DFT results

| compound | space group | method | lowest optical phonon frequency at Γ (imaginary shown as negative) [cm⁻¹] |
|---|---|---|---|
| PbSnSb2 | R3m | DFT-PBE | 43.61 |